Calculations on Mg2CdO3 (P-3m1) (start: r²SCAN) with GW (G0W0 from r2SCAN) yield a calculated band gap Eg of 4.40 eV.